Compound	Space group	Method	Calculated band gap [eV]
triclinic Na₆LiAl₃Ge₂O₁₂	No. 1	DFT-HSE06	4.62
GaAl(BO3)2	R-3	DFT-HSE06	7.15
rhombohedral SrCa₂(OH)F₅	No. 166	DFT-r2SCAN	5.29
hexagonal Rb₃Ta₃W₁₃S₃₂	No. 174	DD-r2SCANH with spin-orbit coupling	2.14